At the SevenNet-l3i5+D3(BJ) (machine-learned potential) level, ordered Sn$_{1.5}$Ge$_{1.5}$N$_{4}$ [No. 6] (under biaxial strain of +2.25% in the (100) plane, other dimensions fixed) shows an energy relative to the unstrained cell of 11.21 meV/atom and a mean in-plane stress, positive in tension of 5.583 GPa. At the DFT-PBE level, InGaO$_{3}$ [No. 148] (sheared by +2.25% between the [1$\bar{1}$00] and [11$\bar{2}$0] axes) shows an energy relative to the unstrained cell of 1.399 meV/atom and a shear stress of 1.702 GPa.